First-principles data

LiAlI₄O₁₂ (P-1, triclinic) | r2SCAN+rVV10 | hole DOS mass mdh 6.0 mₑ | Nv at room temperature 3.7e+20 cm^-3 | energy offset between the first and second valence bands 0.07 eV
VMg₂Cl₆ (C2/m, monoclinic) | r2SCAN+U+rVV10 | hole DOS mass mdh 18 mₑ | Nv at room temperature 2e+21 cm^-3 | energy separation to the next valence band of the same spin 0.03 eV
IrNaCl₄ (C2/m, monoclinic) | r2SCAN+rVV10 | hole DOS mass mdh 4.6 mₑ | Nv at room temperature 2.5e+20 cm^-3 | energy offset between the first and second valence bands 0.00 eV
MnCo₅MgO₁₂ (P1, triclinic) | r2SCAN+U+rVV10 | hole DOS mass mdh 7.8 mₑ | Nv at room temperature 5.4e+20 cm^-3 | energy separation to the next valence band of the same spin 0.01 eV
SmLaNI₂Br (C2/m, monoclinic) | r2SCAN+rVV10 | hole DOS mass mdh 5.5 mₑ | Nv at room temperature 3.2e+20 cm^-3 | energy offset between the first and second valence bands 0.12 eV
MnAg₂P₂S₆ (C2/c, monoclinic) | r2SCAN+rVV10 | hole DOS mass mdh 6.2 mₑ | Nv at room temperature 3.9e+20 cm^-3 | energy separation to the next valence band of the same spin 0.00 eV
IrTeI (P2₁/m, monoclinic) | r2SCAN+rVV10 | hole DOS mass mdh 2.4 mₑ | Nv at room temperature 9.6e+19 cm^-3 | energy offset between the first and second valence bands 0.53 eV
digallium tritelluride (Ga₂Te₃) (P2₁/c, monoclinic) | r2SCAN+rVV10 | hole DOS mass mdh 1.2 mₑ | Nv at room temperature 3.2e+19 cm^-3 | energy offset between the first and second valence bands 0.00 eV
AlYSe₃ (Cm, monoclinic) | r2SCAN+rVV10 | hole DOS mass mdh 2.1 mₑ | Nv at room temperature 7.8e+19 cm^-3 | energy offset between the first and second valence bands 0.16 eV
monoclinic lead orthophosphate | r2SCAN+rVV10 | hole DOS mass mdh 6.7 mₑ | Nv at room temperature 4.3e+20 cm^-3 | energy offset between the first and second valence bands 0.01 eV
TmNaBr₄ (P2/m, monoclinic) | r2SCAN+rVV10 | hole DOS mass mdh 3.0 mₑ | Nv at room temperature 1.3e+20 cm^-3 | energy offset between the first and second valence bands 0.00 eV
HgTlO (C2/m, monoclinic) | r2SCAN+rVV10 | hole DOS mass mdh 1.7 mₑ | Nv at room temperature 5.7e+19 cm^-3 | energy offset between the first and second valence bands 1.50 eV